Relaxed structures from a DFT study of these cases:
- TaCl5 adsorbed on a full inhibitor layer of butanethiol (bound by BuSH → C4H9S* + ½ H2; 6.1 per nm²) on bare W(110)
- the reaction TaCl5 → TaCl4* + Cl* at a full inhibitor layer of butanethiol (bound by BuSH → C4H9S* + ½ H2; 6.1 per nm²) on bare W(110)
- the reaction [C4H9S]* + TaCl5 → Cl* + [C4H9S]TaCl4 at a full inhibitor layer of butanethiol (bound by BuSH → C4H9S* + ½ H2; 6.1 per nm²) on bare W(110)
- TaCl5 adsorbed on a full inhibitor layer of butanethiol (bound by BuSH → C4H9S* + ½ H2; 6.1 per nm²), less one molecule per cell, on bare W(110)
- the reaction [C4H9S]* + TaCl5 → Cl* + [C4H9S]TaCl4 at a full inhibitor layer of butanethiol (bound by BuSH → C4H9S* + ½ H2; 6.1 per nm²), less one molecule per cell, on bare W(110)
- the reaction TaCl5 → TaCl4* + Cl* at a full inhibitor layer of butanethiol (bound by BuSH → C4H9S* + ½ H2; 6.1 per nm²), less one molecule per cell, on bare W(110)

They can include metastable forms and reference structures, such as a clean host or a free molecule. Learned potentials proposed many of the starting structures, and made any amorphous part.

A slab (C32Cl5H72S8TaW84, net moment 0.5 μB), relaxed in r2SCAN+rVV10 with the first 42 atoms held:
202
Lattice="12.9382 0 0 -5.9863 11.47 0 0 0 32.5" pbc="T T F"
W 3.862 0.273 6
W 11.586 0.819 6
W 6.373 1.365 6
W 1.159 1.912 6
W 8.883 2.458 6
W 3.669 3.004 6
W -1.545 3.55 6
W 6.179 4.096 6
W 0.965 4.643 6
W 8.69 5.189 6
W 3.476 5.735 6
W -1.738 6.281 6
W 5.986 6.827 6
W 0.772 7.374 6
W 8.497 7.92 6
W 3.283 8.466 6
W -1.931 9.012 6
W 5.793 9.558 6
W 0.579 10.104 6
W -4.635 10.651 6
W 3.09 11.197 6
W 0 0 8.235
W 7.724 0.546 8.235
W 2.51 1.092 8.235
W 10.235 1.639 8.235
W 5.021 2.185 8.235
W -0.193 2.731 8.235
W 7.531 3.277 8.235
W 2.317 3.823 8.235
W 10.042 4.37 8.235
W 4.828 4.916 8.235
W -0.386 5.462 8.235
W 7.338 6.008 8.235
W 2.124 6.554 8.235
W -3.09 7.101 8.235
W 4.635 7.647 8.235
W -0.579 8.193 8.235
W 7.145 8.739 8.235
W 1.931 9.285 8.235
W -3.283 9.832 8.235
W 4.441 10.378 8.235
W -0.772 10.924 8.235
W 3.277 8.456 10.449
W 3.858 0.276 10.454
W 11.582 0.812 10.481
W 6.375 1.357 10.459
W 1.167 1.912 10.489
W 8.881 2.467 10.462
W 3.682 3.005 10.462
W -1.549 3.558 10.488
W 6.17 4.102 10.46
W 0.956 4.628 10.481
W 8.694 5.186 10.454
W 3.464 5.726 10.497
W -1.743 6.293 10.462
W 5.983 6.825 10.465
W 0.77 7.359 10.497
W 8.488 7.918 10.459
W -1.922 9.007 10.461
W 5.801 9.566 10.485
W 0.579 10.101 10.465
W -4.626 10.653 10.463
W 3.093 11.207 10.485
W 7.71 0.554 12.615
W 2.516 1.085 12.62
W 5.017 2.172 12.649
W -0.225 2.679 12.604
W 7.513 3.268 12.641
W 10.031 4.371 12.62
W 4.826 4.929 12.648
W 7.338 5.996 12.649
W 2.163 6.617 12.614
W -3.099 7.092 12.65
W -0.566 8.198 12.647
W 7.158 8.73 12.615
W -3.282 9.813 12.642
W 4.405 10.317 12.612
W -0.783 10.919 12.648
W 4.634 7.623 12.688
W 1.911 9.274 12.688
W 10.209 1.632 12.774
W 2.331 3.803 12.782
W -0.412 5.465 12.783
W 6.959 11.444 12.775
S 0.56 3.973 14.433
S 11.165 0.125 14.467
S 9.057 3.136 14.538
S 4.122 3.481 14.523
S -1.52 6.907 14.521
S 6.379 7.275 14.487
S 0.794 10.657 14.486
S -4.112 11.126 14.541
H 6.615 1.24 15.714
H 8.869 5.205 15.747
H 8.279 8.082 15.71
H 3.789 0.457 15.756
H 5.838 4.582 15.798
H -1.333 8.927 15.814
C 7.159 0.318 15.938
H 8.23 0.533 15.903
C 7.209 8.137 15.936
H 4.619 8.999 15.899
H 6.904 9.185 15.901
H 3.136 9.896 15.904
C 2.721 0.495 15.99
H 2.402 1.54 15.981
C 9.406 4.281 15.981
C 4.777 4.419 16.01
H 10.478 4.494 15.967
H 4.262 5.384 16.004
C -0.984 7.91 16.015
H 0.109 7.9 16.003
C 4.882 11.104 16.234
C 0.502 3.868 16.28
H 0.215 1.742 16.402
H -1.274 2.66 16.397
C 4.105 9.82 16.407
H 1.546 3.869 16.599
H 0.044 4.806 16.604
H 10.355 0.492 16.675
H 5.881 11.047 16.674
C -0.252 2.653 16.792
H 5.011 2.644 17.194
H 7.881 3.438 17.235
H 7.181 6.423 17.223
H -2.663 7.281 17.192
C 6.839 7.465 17.24
H -3.289 10.215 17.232
H -0.332 10.973 17.23
C 0.75 11.146 17.242
C 4.556 3.638 17.289
C 8.959 3.638 17.278
C -1.57 7.332 17.285
H 5.749 7.422 17.336
H 1.213 10.158 17.336
C -3.622 11.26 17.283
H 9.442 2.659 17.386
H 3.484 3.47 17.446
H -1.228 6.299 17.417
H -4.713 11.223 17.39
H 3.643 7.35 17.623
H 2.142 8.256 17.625
C 3.911 9.49 17.884
C 3.133 8.2 18.085
C -0.253 2.65 18.321
H 4.056 0.51 18.406
H 8.188 0.737 18.422
H 6.62 1.502 18.376
H 6.198 4.536 18.354
H 8.801 5.472 18.396
H 8.518 8.191 18.375
H -1.52 9.175 18.401
H 7.123 9.238 18.425
H 4.887 9.416 18.376
H 3.392 10.317 18.382
C 2.966 0.471 18.51
C 7.112 0.526 18.452
H 2.633 1.513 18.544
C 5.128 4.357 18.508
C 9.289 4.496 18.495
H 10.363 4.704 18.502
C -1.193 8.136 18.526
C 7.425 8.184 18.451
H 4.663 5.345 18.593
H -0.102 8.167 18.624
H 12.437 0.517 18.67
H 10.922 1.421 18.68
H 0.778 2.686 18.681
H -0.709 3.579 18.68
C 11.977 1.465 18.961
H 2.99 7.975 19.142
Cl 1.566 5.448 19.254
H -2.887 7.528 19.749
H 5.384 2.595 19.758
C 4.906 3.577 19.797
H 7.814 3.642 19.844
C 8.888 3.842 19.811
H 7.301 6.511 19.832
C -1.794 7.544 19.792
C 6.992 7.558 19.769
H -3.067 10.204 19.816
H -0.304 11.129 19.839
C -3.397 11.246 19.811
C 0.77 11.323 19.77
H 9.406 2.89 19.947
H -1.459 6.514 19.931
H 5.904 7.584 19.875
H 1.28 10.361 19.871
H 12.031 1.537 20.048
H 3.842 3.414 19.977
H -4.48 11.254 19.959
H 7.038 0.472 20.624
H 7.423 8.085 20.622
H 3.038 0.277 20.67
H 5.309 4.111 20.659
H 9.138 4.479 20.661
H -1.495 8.105 20.678
Cl 1.45 3.027 21.453
Ta 1.436 5.389 21.566
Cl 1.404 7.747 21.555
Cl -0.617 5.33 22.558
Cl 3.362 5.385 22.777

A slab (C32Cl5H72S8TaW84), relaxed in r2SCAN+rVV10 with the first 42 atoms held:
202
Lattice="12.9382 0 0 -5.9863 11.47 0 0 0 32.5" pbc="T T F"
W 3.862 0.273 6
W 11.586 0.819 6
W 6.373 1.365 6
W 1.159 1.912 6
W 8.883 2.458 6
W 3.669 3.004 6
W -1.545 3.55 6
W 6.179 4.096 6
W 0.965 4.643 6
W 8.69 5.189 6
W 3.476 5.735 6
W -1.738 6.281 6
W 5.986 6.827 6
W 0.772 7.374 6
W 8.497 7.92 6
W 3.283 8.466 6
W -1.931 9.012 6
W 5.793 9.558 6
W 0.579 10.104 6
W -4.635 10.651 6
W 3.09 11.197 6
W 0 0 8.235
W 7.724 0.546 8.235
W 2.51 1.092 8.235
W 10.235 1.639 8.235
W 5.021 2.185 8.235
W -0.193 2.731 8.235
W 7.531 3.277 8.235
W 2.317 3.823 8.235
W 10.042 4.37 8.235
W 4.828 4.916 8.235
W -0.386 5.462 8.235
W 7.338 6.008 8.235
W 2.124 6.554 8.235
W -3.09 7.101 8.235
W 4.635 7.647 8.235
W -0.579 8.193 8.235
W 7.145 8.739 8.235
W 1.931 9.285 8.235
W -3.283 9.832 8.235
W 4.441 10.378 8.235
W -0.772 10.924 8.235
W 3.659 3.012 10.446
W 8.686 5.181 10.443
W -1.748 6.292 10.429
W 8.48 7.926 10.442
W 3.296 8.468 10.447
W 3.871 0.272 10.471
W 11.58 0.81 10.498
W 6.369 1.368 10.483
W 1.159 1.913 10.526
W 8.862 2.463 10.462
W -1.53 3.546 10.471
W 6.18 4.09 10.461
W 0.949 4.627 10.504
W 3.466 5.715 10.483
W 5.983 6.817 10.472
W 0.772 7.359 10.467
W -1.916 9.009 10.47
W 5.794 9.578 10.501
W 0.577 10.114 10.47
W -4.624 10.639 10.456
W 3.093 11.186 10.471
W 2.565 1.108 12.644
W 10.18 1.611 12.596
W 5.007 2.137 12.601
W 10.049 4.416 12.599
W 7.34 6.01 12.64
W 2.143 6.602 12.601
W -3.095 7.1 12.625
W 4.66 7.623 12.624
W 7.166 8.734 12.624
W 1.952 9.296 12.622
W -3.295 9.813 12.618
W 7.707 0.538 12.73
W -0.242 2.699 12.73
W 4.842 4.927 12.657
W -0.433 5.452 12.672
W -0.589 8.181 12.651
W -0.764 10.845 12.71
W 7.574 3.326 12.754
W 2.402 3.787 12.841
W 4.421 10.34 12.792
W -5.935 11.398 12.762
S 11.686 1.172 14.396
S 6.502 1.948 14.427
S 0.609 4.213 14.434
S 6.33 7.263 14.479
S -4.133 11.111 14.528
S -1.692 7.049 14.576
S 9.128 3.767 14.702
S 3.922 4.202 14.777
Cl 1.615 7.983 14.766
Ta 2 10.49 15.107
Cl 4.309 9.71 15.237
Cl -0.493 10.609 15.249
H 3.394 1.229 15.573
H 8.99 6.017 15.592
H 4.028 6.509 15.559
H 6.855 9.388 15.589
H 8.173 8.217 15.698
C 7.099 8.35 15.822
C 2.475 0.756 15.923
H -2.164 8.992 15.938
H 1.705 1.525 15.997
H 5.968 3.563 16.009
H 7.585 5.049 16.04
C 8.674 5.046 15.965
C 3.617 5.59 15.976
C 11.868 1.707 16.149
H -0.153 2.276 16.128
H 2.545 5.731 16.088
C 6.506 2.627 16.155
C 0.275 4.697 16.21
H 0.462 5.771 16.195
C -2.114 7.933 16.181
Cl 8.884 0.817 16.338
H 11.02 2.387 16.265
H 7.554 2.828 16.339
H -0.806 4.554 16.262
H -3.117 7.577 16.418
H -0.129 7.775 17.017
H 5.203 11.308 16.994
C 11.896 0.636 17.217
H 6.225 0.76 17.218
H 4.828 1.834 17.243
H 10.411 4.79 17.206
H 5.364 5.308 17.189
C 6.594 7.945 17.19
H 5.511 8.094 17.232
H -4.01 10.575 17.21
H -2.32 11.019 17.23
C -3.33 11.432 17.207
H -0.047 0.185 17.253
C 5.921 1.806 17.281
H 2.069 4.181 17.303
C 9.326 4.656 17.283
C 4.277 5.226 17.297
H 6.777 6.879 17.348
C -1.169 7.625 17.321
H 0.846 2.953 17.379
C 0.994 4.03 17.366
H 9.17 3.585 17.461
H 4.087 4.169 17.53
Cl 1.715 9.613 17.461
H -1.286 6.576 17.611
H 8.349 8.658 18.208
H 7.029 9.805 18.159
H 4.015 7.136 18.277
C 7.261 8.748 18.303
H -1.156 9.539 18.272
H 8.995 6.5 18.355
C 2.41 0.786 18.468
H 1.378 1.149 18.465
H 3.041 1.682 18.46
H 10.506 1.65 18.48
H 7.718 5.31 18.537
C 8.806 5.429 18.488
C 3.818 6.079 18.474
C -1.435 8.515 18.533
C 11.523 1.253 18.566
H 7.529 2.283 18.601
C 6.437 2.37 18.608
H 2.73 6.007 18.57
H 6.208 3.439 18.676
H -0.625 4.45 18.714
C 0.459 4.603 18.681
H 0.611 5.686 18.694
H -0.769 2.111 18.779
H -2.507 8.525 18.763
H 0.422 8.077 19.546
H 4.952 10.87 19.513
C 11.585 0.258 19.714
H 6.08 0.568 19.746
H 5.572 5.744 19.702
C 6.831 8.321 19.698
C -3.331 11.453 19.738
C 5.88 1.641 19.82
C 9.423 4.954 19.796
H -2.432 5.097 19.795
C 4.487 5.642 19.77
C -0.649 8.079 19.761
H 5.746 8.377 19.809
H -3.975 10.571 19.767
H -2.298 11.107 19.793
H 4.8 1.778 19.904
C 1.1 3.975 19.91
H 2.185 4.09 19.889
H 7.137 7.295 19.908
H 6.615 11.357 19.866
H 0.884 2.906 19.973
H 9.23 3.889 19.952
H 4.277 4.591 19.987
H -0.94 7.075 20.081
H 7.276 8.961 20.464
H 2.451 0.577 20.632
H 11.255 0.714 20.65
H 4.15 6.236 20.621
H -0.82 8.757 20.601
H 6.332 2.005 20.744
H 9.02 5.499 20.652
H 0.733 4.444 20.824

A slab (C32Cl5H72S8TaW84), relaxed in r2SCAN+rVV10 with the first 42 atoms held:
202
Lattice="12.9382 0 0 -5.9863 11.47 0 0 0 32.5" pbc="T T F"
W 3.862 0.273 6
W 11.586 0.819 6
W 6.373 1.365 6
W 1.159 1.912 6
W 8.883 2.458 6
W 3.669 3.004 6
W -1.545 3.55 6
W 6.179 4.096 6
W 0.965 4.643 6
W 8.69 5.189 6
W 3.476 5.735 6
W -1.738 6.281 6
W 5.986 6.827 6
W 0.772 7.374 6
W 8.497 7.92 6
W 3.283 8.466 6
W -1.931 9.012 6
W 5.793 9.558 6
W 0.579 10.104 6
W -4.635 10.651 6
W 3.09 11.197 6
W 0 0 8.235
W 7.724 0.546 8.235
W 2.51 1.092 8.235
W 10.235 1.639 8.235
W 5.021 2.185 8.235
W -0.193 2.731 8.235
W 7.531 3.277 8.235
W 2.317 3.823 8.235
W 10.042 4.37 8.235
W 4.828 4.916 8.235
W -0.386 5.462 8.235
W 7.338 6.008 8.235
W 2.124 6.554 8.235
W -3.09 7.101 8.235
W 4.635 7.647 8.235
W -0.579 8.193 8.235
W 7.145 8.739 8.235
W 1.931 9.285 8.235
W -3.283 9.832 8.235
W 4.441 10.378 8.235
W -0.772 10.924 8.235
W 3.659 3.011 10.447
W 8.686 5.181 10.444
W -1.747 6.295 10.429
W 8.48 7.927 10.443
W 3.295 8.468 10.446
W 3.87 0.272 10.47
W 11.58 0.81 10.499
W 6.368 1.368 10.484
W 1.159 1.912 10.525
W 8.862 2.463 10.462
W -1.532 3.543 10.47
W 6.18 4.091 10.461
W 0.948 4.627 10.5
W 3.465 5.716 10.483
W 5.984 6.816 10.472
W 0.772 7.362 10.468
W -1.916 9.008 10.471
W 5.793 9.578 10.501
W 0.576 10.11 10.472
W -4.625 10.638 10.456
W 3.093 11.186 10.469
W 2.564 1.107 12.644
W 10.18 1.611 12.595
W 5.007 2.137 12.601
W 10.05 4.418 12.6
W 7.338 6.01 12.642
W 2.144 6.599 12.599
W -3.093 7.101 12.626
W 4.656 7.624 12.623
W 7.163 8.733 12.625
W 1.951 9.3 12.618
W -3.295 9.813 12.618
W 7.704 0.541 12.726
W -0.24 2.698 12.731
W 4.84 4.927 12.657
W -0.427 5.446 12.655
W -0.59 8.171 12.675
W -0.77 10.845 12.707
W 7.575 3.328 12.756
W 2.399 3.788 12.839
W 4.419 10.341 12.79
W -5.936 11.397 12.762
S 11.684 1.173 14.398
S 6.503 1.951 14.427
S 0.601 4.226 14.433
S 6.32 7.261 14.478
S -4.14 11.108 14.528
S -1.719 7.056 14.602
S 9.128 3.773 14.704
Cl 1.558 8 14.749
S 3.914 4.203 14.776
Ta 1.977 10.499 15.106
Cl 4.283 9.699 15.236
Cl -0.51 10.628 15.246
H 4.008 6.515 15.54
H 3.364 1.252 15.569
H 8.989 6.022 15.6
H 6.827 9.391 15.586
H 8.158 8.235 15.688
C 7.084 8.356 15.818
C 2.452 0.765 15.918
H -2.188 9.028 15.935
H 1.671 1.522 15.987
H 5.971 3.57 16.002
C 8.67 5.05 15.97
H 7.582 5.053 16.042
C 3.599 5.598 15.963
H -0.185 2.3 16.14
H 2.526 5.734 16.071
C 11.847 1.713 16.152
C 6.505 2.632 16.152
C 0.259 4.705 16.209
H 0.439 5.78 16.197
C -2.149 7.971 16.184
Cl 8.872 0.813 16.344
H 10.986 2.376 16.262
H 7.552 2.829 16.34
H -0.821 4.556 16.258
H -3.156 7.628 16.425
H -0.166 7.792 17.019
H 5.199 11.307 16.99
C 11.884 0.64 17.217
H 6.218 0.774 17.232
H 4.819 1.846 17.234
H 10.405 4.783 17.21
H 5.346 5.334 17.179
C 6.592 7.947 17.19
H 5.508 8.088 17.24
H -4.018 10.589 17.218
H -2.331 11.045 17.229
C -3.344 11.451 17.206
H -0.055 0.197 17.252
C 5.911 1.82 17.281
H 2.055 4.196 17.302
C 9.32 4.657 17.288
C 4.259 5.246 17.288
H 6.784 6.883 17.347
C -1.207 7.656 17.326
H 0.836 2.963 17.379
C 0.98 4.041 17.365
H 9.157 3.587 17.468
H 4.075 4.191 17.53
Cl 1.693 9.617 17.458
H -1.334 6.608 17.617
H 7.023 9.812 18.148
H 3.979 7.164 18.249
H 8.349 8.672 18.193
C 7.262 8.756 18.295
H -1.159 9.569 18.277
H 3.022 1.711 18.447
H 9.003 6.504 18.359
C 2.395 0.812 18.463
H 1.362 1.17 18.46
H 10.489 1.646 18.481
H 7.715 5.326 18.539
C 8.804 5.435 18.492
C 3.793 6.107 18.457
C -1.458 8.55 18.538
C 11.506 1.25 18.568
H 7.509 2.308 18.61
C 6.417 2.402 18.604
H 6.194 3.474 18.649
H 2.708 6.024 18.557
H -0.639 4.457 18.715
C 0.444 4.615 18.679
H 0.591 5.699 18.688
H -0.788 2.108 18.788
H -2.53 8.58 18.768
H 4.933 10.861 19.501
H 0.39 8.079 19.552
C 2.647 0.018 19.737
C 11.564 0.248 19.71
H 5.554 5.797 19.683
C 6.846 8.334 19.696
H 6.043 0.626 19.78
C 5.844 1.701 19.825
C 9.415 4.954 19.801
H -2.439 5.089 19.803
C 4.47 5.691 19.756
C -0.681 8.099 19.766
H 5.762 8.386 19.816
H -3.982 10.605 19.774
H -2.305 11.143 19.79
H 4.764 1.841 19.893
C 1.093 3.992 19.907
H 2.179 4.1 19.874
H 7.158 7.31 19.908
H 6.594 11.347 19.864
H 0.871 2.926 19.98
H 9.211 3.892 19.957
H 4.266 4.642 19.99
H -0.99 7.099 20.083
H 7.295 8.98 20.454
H 2.446 0.618 20.627
H 11.23 0.698 20.647
H 4.132 6.295 20.6
H -0.84 8.779 20.607
H 6.286 2.086 20.746
H 9.014 5.503 20.656
H 0.738 4.471 20.821

A slab (C32Cl5H72S8TaW84), relaxed in r2SCAN+rVV10 with the first 42 atoms held:
202
Lattice="12.9382 0 0 -5.9863 11.47 0 0 0 32.5" pbc="T T F"
W 3.862 0.273 6
W 11.586 0.819 6
W 6.373 1.365 6
W 1.159 1.912 6
W 8.883 2.458 6
W 3.669 3.004 6
W -1.545 3.55 6
W 6.179 4.096 6
W 0.965 4.643 6
W 8.69 5.189 6
W 3.476 5.735 6
W -1.738 6.281 6
W 5.986 6.827 6
W 0.772 7.374 6
W 8.497 7.92 6
W 3.283 8.466 6
W -1.931 9.012 6
W 5.793 9.558 6
W 0.579 10.104 6
W -4.635 10.651 6
W 3.09 11.197 6
W 0 0 8.235
W 7.724 0.546 8.235
W 2.51 1.092 8.235
W 10.235 1.639 8.235
W 5.021 2.185 8.235
W -0.193 2.731 8.235
W 7.531 3.277 8.235
W 2.317 3.823 8.235
W 10.042 4.37 8.235
W 4.828 4.916 8.235
W -0.386 5.462 8.235
W 7.338 6.008 8.235
W 2.124 6.554 8.235
W -3.09 7.101 8.235
W 4.635 7.647 8.235
W -0.579 8.193 8.235
W 7.145 8.739 8.235
W 1.931 9.285 8.235
W -3.283 9.832 8.235
W 4.441 10.378 8.235
W -0.772 10.924 8.235
W 3.679 2.998 10.449
W 0.566 10.093 10.44
W 3.116 11.224 10.422
W 3.867 0.277 10.488
W 11.59 0.82 10.509
W 6.373 1.361 10.457
W 1.162 1.911 10.453
W 8.883 2.456 10.474
W -1.562 3.53 10.481
W 6.162 4.075 10.476
W 0.972 4.653 10.467
W 8.694 5.206 10.477
W 3.472 5.732 10.474
W -1.732 6.29 10.468
W 5.983 6.837 10.464
W 0.763 7.362 10.495
W 8.492 7.929 10.479
W 3.277 8.458 10.452
W -1.95 8.986 10.493
W 5.79 9.562 10.464
W -4.641 10.638 10.498
W 7.713 0.518 12.548
W 1.936 9.326 12.531
W 2.529 1.136 12.642
W -0.143 2.781 12.6
W 2.298 3.787 12.625
W 10.071 4.38 12.61
W 7.296 5.928 12.598
W -0.797 10.845 12.614
W 7.565 3.262 12.653
W 4.853 4.907 12.663
W -0.439 5.399 12.666
W 2.071 6.548 12.697
W 4.656 7.621 12.657
W -0.595 8.171 12.739
W 7.12 8.76 12.743
W -3.304 9.893 12.717
W 4.365 10.345 12.654
W 6.899 11.416 12.702
W 5.038 2.21 12.811
W -3.115 7.145 12.8
W 10.247 1.618 12.961
S 6.217 0.675 14.386
S -0.761 1.51 14.473
S 9.088 3.175 14.531
S 1.247 4.955 14.504
S 8.023 7.285 14.459
Cl 1.412 8.257 14.601
S 4.454 3.643 14.728
S -1.562 7.073 14.704
S -3.696 11.317 14.686
Cl 4.643 6.994 15.047
Ta 5.143 9.3 15.014
Cl 3.756 11.297 15.033
H 6.262 4.934 15.683
H 3.791 1.317 15.84
H -0.778 9.097 15.755
H 10.437 4.606 15.945
H 8.709 4.981 15.936
C 3.463 0.297 16.05
C 5.73 4.051 16.035
C -1.547 8.384 16.043
H -2.506 8.897 16.007
H -1.673 11.092 15.993
C -0.389 2.301 16.112
H 0.689 2.476 16.054
H 6.438 3.229 16.069
H -0.894 3.267 16.058
C 9.435 4.181 16.054
H 2.931 5.439 16.126
C 6.655 0.828 16.191
H 7.559 1.441 16.152
C 1.853 5.559 16.185
H 1.629 6.621 16.217
C 8.405 7.372 16.295
Cl 6.892 10.008 16.343
H 9.308 6.775 16.405
H -4.275 8.42 16.413
H 1.56 10.332 16.417
H 5.846 1.402 16.642
H 6.353 7.367 16.989
C 0.924 11.026 16.969
H 11.121 1.132 17.231
Cl 3.899 9.022 17.171
H -0.02 10.513 17.166
H -0.195 0.543 17.281
C 12.163 1.458 17.305
H 4.048 3.736 17.341
C 7.331 6.991 17.29
C 2.778 0.217 17.401
H 1.857 0.809 17.385
H 9.862 2.547 17.396
H 8.2 3.095 17.432
C 9.235 3.44 17.359
C 5.007 4.269 17.365
H 0.191 4.855 17.367
C 1.286 4.872 17.404
H 7.239 5.904 17.356
H -1.741 6.742 17.426
C -1.256 7.726 17.381
H 1.624 3.832 17.452
H 4.755 5.33 17.472
H -0.18 7.531 17.454
H -3.516 10.657 17.609
H 8.646 0.144 18.081
H 3.896 1.785 18.34
C 1.609 11.39 18.293
H 4.643 0.212 18.489
C 3.678 0.728 18.523
H 6.052 2.756 18.486
H -2.352 4.68 18.487
H 8.935 5.244 18.491
H -2.79 8.73 18.491
C 5.773 3.809 18.602
C 9.546 4.34 18.553
H 1.411 6.657 18.599
C -1.716 8.544 18.582
H 7.723 8.67 18.554
H -1.237 9.526 18.568
H 7.153 0.839 18.697
C -0.522 2.111 18.656
H 0.531 2.4 18.725
H 6.712 4.362 18.683
C 1.742 5.616 18.663
H 2.834 5.66 18.676
C 7.654 7.584 18.665
H -1.092 3.037 18.762
H 1.835 9.332 18.926
H 8.638 7.242 19.004
H 5.604 7.518 19.35
C 1.515 10.289 19.341
H 12.712 0.248 19.719
H 11.045 0.801 19.715
C 6.6 7.247 19.71
H 0.491 10.183 19.707
C 12.083 1.14 19.782
H 4.039 3.4 19.84
C 3.06 0.556 19.903
C 9.305 3.655 19.892
C 4.962 3.983 19.879
H 6.603 6.181 19.944
H -1.901 6.863 19.936
C -1.424 7.847 19.902
H 2.117 1.102 19.984
H 9.915 2.757 19.993
H 8.26 3.354 19.995
H 0.139 4.947 19.968
C 1.232 4.991 19.953
H 4.683 5.027 20.029
H -0.35 7.697 20.037
H 1.604 3.97 20.076
H -3.138 10.973 20.105
H 2.153 10.51 20.199
H 6.783 7.789 20.64
H 3.726 0.92 20.689
H 9.545 4.32 20.725
H -0.707 1.592 20.765
H 5.524 3.658 20.758
H 1.555 5.567 20.823
H -1.791 8.425 20.754

A slab (C28ClH63S7W84), relaxed in r2SCAN+rVV10 with the first 42 atoms held:
183
Lattice="12.9382 0 0 -5.9863 11.47 0 0 0 32.5" pbc="T T F"
W 3.862 0.273 6
W 11.586 0.819 6
W 6.373 1.365 6
W 1.159 1.912 6
W 8.883 2.458 6
W 3.669 3.004 6
W -1.545 3.55 6
W 6.179 4.096 6
W 0.965 4.643 6
W 8.69 5.189 6
W 3.476 5.735 6
W -1.738 6.281 6
W 5.986 6.827 6
W 0.772 7.374 6
W 8.497 7.92 6
W 3.283 8.466 6
W -1.931 9.012 6
W 5.793 9.558 6
W 0.579 10.104 6
W -4.635 10.651 6
W 3.09 11.197 6
W 0 0 8.235
W 7.724 0.546 8.235
W 2.51 1.092 8.235
W 10.235 1.639 8.235
W 5.021 2.185 8.235
W -0.193 2.731 8.235
W 7.531 3.277 8.235
W 2.317 3.823 8.235
W 10.042 4.37 8.235
W 4.828 4.916 8.235
W -0.386 5.462 8.235
W 7.338 6.008 8.235
W 2.124 6.554 8.235
W -3.09 7.101 8.235
W 4.635 7.647 8.235
W -0.579 8.193 8.235
W 7.145 8.739 8.235
W 1.931 9.285 8.235
W -3.283 9.832 8.235
W 4.441 10.378 8.235
W -0.772 10.924 8.235
W 8.86 2.478 10.444
W 3.28 8.46 10.443
W 3.865 0.276 10.462
W 11.589 0.827 10.47
W 6.384 1.361 10.451
W 1.163 1.904 10.519
W 3.674 2.989 10.463
W -1.538 3.548 10.474
W 6.17 4.095 10.474
W 0.954 4.636 10.492
W 8.688 5.185 10.467
W 3.469 5.719 10.503
W -1.753 6.291 10.457
W 5.983 6.82 10.469
W 0.771 7.378 10.494
W 8.482 7.921 10.451
W -1.916 8.997 10.476
W 5.788 9.567 10.493
W 0.573 10.091 10.471
W -4.625 10.636 10.455
W 3.093 11.198 10.466
W 7.769 0.575 12.601
W 10.216 1.615 12.581
W 4.85 4.9 12.634
W -0.42 5.42 12.618
W 7.333 6.014 12.638
W 7.137 8.72 12.647
W -3.31 9.802 12.612
W 4.404 10.341 12.639
W -0.742 10.956 12.618
W 2.522 1.059 12.658
W 5.052 2.134 12.657
W -0.184 2.74 12.71
W 7.562 3.272 12.689
W 10.051 4.387 12.677
W 2.17 6.62 12.668
W -3.08 7.099 12.664
W 4.607 7.626 12.68
W -0.609 8.198 12.742
W 1.943 9.3 12.651
W 2.335 3.747 12.783
W 6.957 11.406 12.751
S 11.723 1.273 14.386
S 1.226 5.246 14.367
S 4.087 3.372 14.507
S 6.215 7.303 14.479
S -4.247 11.027 14.513
Cl 0.379 9.736 14.595
S 8.936 3.541 14.736
S -1.787 7.153 14.72
H 9.218 0.619 15.585
H 7.809 5.508 15.645
H -2.083 9.39 15.677
H 6.59 9.392 15.653
H 1.83 1.588 15.821
H 5.762 4.553 15.788
H 3.367 0.701 15.881
C 4.691 4.411 15.947
H 4.194 5.381 15.857
H 9.55 5.523 15.942
C 2.281 0.603 15.971
C 8.653 4.898 15.97
C 6.618 8.35 15.981
H 4.222 10.688 15.951
C -2.174 8.376 16.071
C 11.205 1.113 16.165
C 1.141 5.337 16.201
C 9.977 0.241 16.282
H 7.643 8.09 16.258
H -3.221 8.203 16.336
H -0.824 4.518 16.424
H 0.824 6.363 16.399
H 11.002 2.142 16.467
H 0.459 3.317 16.464
H 2.164 5.204 16.557
H 12.069 0.729 16.711
H 4.614 8.297 16.744
C 0.188 4.326 16.801
H -0.215 8.256 16.935
C 5.63 8.07 17.093
H 1.348 11.362 17.11
H 3.337 3.338 17.227
C 4.376 3.692 17.245
H 5 2.792 17.319
H 5.64 7.002 17.333
C -1.255 8.115 17.251
H -5.214 11.244 17.258
C -4.134 11.423 17.271
H 7.508 3.75 17.397
C 8.445 4.321 17.358
H 2.254 9.879 17.392
H -3.672 10.435 17.359
H -1.351 7.062 17.549
H 9.243 3.6 17.574
C 9.395 0.223 17.692
C 2.108 10.902 17.75
H 9.211 1.254 18.015
H 5.904 9.947 18.101
H 7.66 6.139 18.209
H -1.383 10.053 18.177
C 0.22 4.396 18.326
C 5.94 8.88 18.349
H 1.778 1.803 18.364
C 8.445 5.406 18.432
H 3.924 5.452 18.392
H 9.394 5.956 18.377
H 4.135 11.275 18.398
C 2.206 0.801 18.489
H 3.292 0.939 18.534
C 4.581 4.577 18.469
H 5.604 4.968 18.466
C -1.525 9.003 18.46
H -0.001 5.422 18.643
H -0.546 2.399 18.702
H -1.783 3.655 18.678
H 1.24 4.188 18.673
H 6.97 8.678 18.666
H -2.575 8.902 18.759
H 1.715 10.852 18.767
C -0.757 3.434 18.985
H 3.944 8.764 19.192
H 0.432 8.719 19.35
C 4.978 8.577 19.49
C -0.621 8.654 19.636
H 0.617 0.061 19.764
C 1.703 0.184 19.787
H 3.293 3.458 19.811
C 4.316 3.842 19.775
C 8.254 4.848 19.836
H 5.051 7.529 19.791
H 4.988 2.987 19.885
H 7.309 4.306 19.919
H -3.843 10.667 19.946
H -0.807 7.632 19.977
H -0.712 3.499 20.074
H 9.054 4.148 20.089
H 5.191 9.192 20.367
H -0.781 9.323 20.483
H 4.459 4.494 20.639
H 8.251 5.641 20.588
H 1.951 0.805 20.65
